First-principles data

InGaZnO4 (amorphous), Ga atom (neighbours O at 1.83, 1.84 and 1.92 Å; H at 1.62 Å; nearest metal In at 3.08 Å; 1.62 Å from the defect) at an O vacancy holding one H (charge +1; as H on metal; the missing O was bonded to 2 In and 1 Ga; nearest metals Ga at 1.8 Å, In at 2.2 Å, In at 3.0 Å, Ga at 3.7 Å and Ga at 3.7 Å) | r2SCAN (remark: not checked against measurements; a learned potential made the glass; without the cell's charged background, about 0.2 eV higher per unit of positive charge; with the core hole its sign may differ) | initial-state contribution to the Ga 1s binding energy shift from the average over Ga atoms in the defect-free film: 0.44 eV | initial-state contribution to the Ga 1s binding energy shift, referenced to the same atom with no defect present: 0.46 eV